First-principles data

1. rhombohedral ordered Ga₀.₄Al₀.₆N (R3m), neutral nitrogen interstitial (Nᵢ), pure-element reservoirs, 40-atom supercell: N12 (remark: doubtful: it includes the strain energy of another functional's geometry) defect formation energy 4.39 eV
2. orthorhombic CuBSSe (I2₁2₁2₁), neutral sulfur on the boron site (S_{B}), pure-element reservoirs, 32-atom supercell: TM (remark: doubtful: it includes the strain energy of another functional's geometry) defect formation energy 2.71 eV
3. tetragonal TiNbMoGa (P4mm), neutral niobium on the titanium site (Nb_{Ti}), pure-element reservoirs, 32-atom supercell: PBEsol defect formation energy 0.52 eV
4. tetragonal La₂CuZn₄Al₃ (P4̄m2), neutral aluminum on the lanthanum site (Al_{La}), pure-element reservoirs, 30-atom supercell: PBEsol defect formation energy 3.21 eV
5. rhombohedral Pb₂CdSnSe₄ (R3̄m), neutral lead monovacancy (V_{Pb}), pure-element reservoirs, 32-atom supercell: r2SCAN+SOC (remark: doubtful: it includes the strain energy of another functional's geometry) defect formation energy 1.25 eV
6. trigonal HfCoAl (P31m), neutral hafnium on the cobalt site (Hf_{Co}) (9-fold site), pure-element reservoirs, 27-atom supercell: r2SCAN+rVV10 defect formation energy 3.02 eV
7. rhombohedral Ti₅Ru₂C₃ (R3̄m), neutral titanium monovacancy (V_{Ti}) (site 1 of 3), pure-element reservoirs, 40-atom supercell: PET-OMAD-S (machine-learned potential) defect formation energy 7.77 eV
8. orthorhombic Cs₃AgF₄ (Immm), neutral cesium monovacancy (V_{Cs}) (6-fold site), pure-element reservoirs, 32-atom supercell: SevenNet-l3i5 (machine-learned potential) defect formation energy 3.06 eV